Computed values

1. tetragonal Co2 Ga1 Ni1 in P4/mmm, #123, spins up-up-down-down: DFT (LDA) density of states within about 0.4 eV of the Fermi level 1.470 states/eV per atom, largest spin moment on one atom 0.954 μB, energy relative to the parallel start 27.68 meV per Co atom
2. monoclinic Pt2 Se10 Sn2 Ti1 in C2/m, #12, at 3 GPa: OFR2 density of states within about 0.4 eV of the Fermi level 0.199 states/eV per atom
3. monoclinic Bi2 Sb1 Sc6 Se3 in C2/m, #12: N12 density of states within about 0.4 eV of the Fermi level 0.537 states/eV per atom
4. Nb10Ga7 in P-31m: DFT (LDA) density of states within about 0.4 eV of the Fermi level 0.531 states/eV per atom
5. Sn2PTeSe3 in C2: DFT (r2SCAN) density of states within about 0.4 eV of the Fermi level 0.332 states/eV per atom
6. rhombohedral Al1 As4 In6 P3 in R3m, #160: DFT (LDA) density of states within about 0.4 eV of the Fermi level 0.457 states/eV per atom
7. SrCa2Pt9 in R-3m: DFT (PBEsol) density of states within about 0.4 eV of the Fermi level 0.578 states/eV per atom
8. orthorhombic Ba1 In1 in Cmcm, #63: hybrid DFT (HSE06) (remark: doubtful: it relaxed to a cell whose proportions differ from the given one's by over 8%) density of states within about 0.4 eV of the Fermi level 0.672 states/eV per atom, energy relative to the P-1 structure 31.63 meV/atom